Calculated properties

trigonal RuRhCoAl3 in No. 156, cadmium atom occupying an aluminum lattice site (next to 6 Al, 3 Co, 2 Rh and 3 Ru), 1 out of 18 / r2SCAN / substitution energy E_sub: 2.93 eV
monoclinic Sc2CrC2 in No. 12, titanium atom occupying a scandium lattice site (4-fold site), 1 out of 12 / SevenNet-0 (machine-learned potential) / substitution energy E_sub: -0.21 eV